We ran HSE on CdNbIr2 in #123 and found that its energy of formation is -0.37 eV per atom. When CsCuSe in #63 is calculated with MS-PBEl, the energy of formation is -0.70 eV per atom. We ran PET-OMat-S (machine-learned potential) on LiMgHgSb in #216 and found that its energy of formation is -0.38 eV per atom. When Li2HgCl3I in #1 is calculated with rev-vdW-DF2, the energy of formation is -1.36 eV per atom. When Ir2PtAl4 in #166 is calculated with r²SCAN+rVV10+SOC, the energy of formation is -0.93 eV per atom. We ran PET-OMAD-S (machine-learned potential) on CsNa2ScCl6 in #146 and found that its energy of formation is -2.02 eV per atom. When TaNb2N in #65 is calculated with r²SCAN, the energy of formation is -0.65 eV per atom. We ran GGA-PBEsol on Pb2Cd2S3Te in #8 and found that its energy of formation is -0.46 eV per atom. When Sr2AgP in R-3m is calculated with MACE-MPA-0 (machine-learned potential), the energy of formation is -0.69 eV per atom. We ran r²SCAN on LaScO3 in #148 and found that its energy of formation is -3.70 eV per atom. When Ta3MoAl2C2 in P3m1 is calculated with r²SCAN+SOC, the energy of formation is -0.51 eV per atom. We ran LAK on As5AlN3P3 in #156 (remark: doubtful: it includes the strain energy of another functional's geometry) and found that its energy of formation is 0.40 eV per atom.